DFT results

We ran ωB97M-V//r2SCAN+rVV10 on the reaction [C4H9S]* + ZrCl4 → Cl* + [C4H9S]ZrCl3 at a full inhibitor layer of butanethiol (bound by BuSH + OH* → C4H9S* + H2O; 3.3 per nm²) on a-HfO₂ with an OH site density of 6.7 sites/nm² (1.19 nm² periodic slab model) (remark: not checked against measurements; in the adsorbed product the ligand only bridges to the surface; one patch of a glass that a learned potential made) and found that its reaction energy to the adsorbed products, relative to the separated reactants is -1.07 eV.